Calculated properties

With HSE06-D3(BJ) on r2SCAN+rVV10 geometries, we obtain for one F atom on free-standing monolayer h-BN, 21.8° tilt grain boundary (pentagons and heptagons, N–N bonds) (the relaxed defect's two sides differ, and one is called the upper) (remark: r2SCAN+rVV10 missed the one such barrier measured; bonds of the sheet break open; the atom probably desorbs more easily than it passes; partly strain, at r2SCAN+rVV10's lattice constant) a penetration barrier from the landing site, approaching from above of 4.22 eV and an activation energy for crossing the sheet upward from its landing site of 4.47 eV.